Calculations on a surface Ta atom (bonded to 5 N, and to C of the adsorbate; 0.6 Å below the adsorbate-free surface's top heavy atom; one of 2 alike) beside reacted CF2 (split into C (on N and Ta) and 2 × F (on Ta)) on clean, distorted cubic TaN(100) surface (adsorbate coverage of 0.65 per nm²) with RPBE ΔSCF on r2SCAN+rVV10 geometries (remark: its lab check passed, but had no case like this; the thin slab distorts; the surface is metastable, as it has a lower form; the slab is probably too thin, so it may be 0.4 eV off; its calibration, in a metal, may not carry over; other products may be lower) yield a core-level Ta 4f7/2 binding energy (from the Fermi level, calibrated to one measured line) of 23.85 eV.

Calculations on a surface Ta atom (bonded to 10 Ta, and to Cl of the adsorbate; 0.1 Å above the adsorbate-free surface's top heavy atom; one of 9 alike) beside the adsorbed product of the step TaCl5 → TaCl4* + Cl* on bare Ta(110) (coverage 0.81 per nm²) with PBEsol ΔSCF on r2SCAN+rVV10 geometries (remark: its lab check passed, but had no case like this; the product may have lower forms) yield a core-level Ta 4f7/2 binding energy (from the Fermi level, calibrated to one measured line) of 22.13 eV and a core-level Ta 4f7/2 binding-energy shift (relative to the substrate's own line) of 0.56 eV.